| compound | space group | system | theory | remark | activation energy of diffusion at a fixed vacancy concentration [eV] |
|---|---|---|---|---|---|
| Ni2Al3 | P-3m1 | vacancy-mediated Mn diffusion, on Al's site, paired with a vacancy of Al | PBEsol on r2SCAN geometries | the same calculation in r2SCAN missed its lab check; an upper bound | 0.67 |